Simulation summary

Fr1 Li1 Mg1 Te2 (space group I$\bar{4}$m2) was studied in PET-MAD-S 1.6 (machine-learned potential), where its lowest q = 0 optical phonon frequency ν$_{opt}$ (minus sign if imaginary) equals 38.05 cm-1.
Within GGA-PBEsol, Au1 Ni1 Sn6 (space group R$\bar{3}$) is found to have a lowest q = 0 optical phonon frequency ν$_{opt}$ (minus sign if imaginary) of 34.10 cm-1.
Ga1 O1 Zr3 (space group Cmcm) was studied in GGA-PBEsol, where its lowest q = 0 optical phonon frequency ν$_{opt}$ (minus sign if imaginary) equals 111.6 cm-1.
SrMg2InSn (space group I4mm) was studied in GGA-PBEsol, where its lowest q = 0 optical phonon frequency ν$_{opt}$ (minus sign if imaginary) equals 69.73 cm-1.
Within GGA-PBEsol, TiCo4Ge6 (space group I-42m) is found to have a lowest q = 0 optical phonon frequency ν$_{opt}$ (minus sign if imaginary) of 86.40 cm-1.
Within GGA-PBEsol, Ga1 Ru3 Ti2 (space group P$\bar{3}$m1) is found to have a lowest q = 0 optical phonon frequency ν$_{opt}$ (minus sign if imaginary) of 101.6 cm-1.
Ge2 Nb1 Sc2 Ti1 (space group P$\bar{4}$m2) was studied in GGA-PBEsol, where its lowest q = 0 optical phonon frequency ν$_{opt}$ (minus sign if imaginary) equals 123.1 cm-1.
Within MACE-MPA-0 (machine-learned potential), TiNb2CN2 (space group I4/mmm) is found to have a lowest q = 0 optical phonon frequency ν$_{opt}$ (minus sign if imaginary) of 77.19 cm-1.